V4C3 in C2/m by r2SCAN => shortest distance from V to another atom 1.969 Å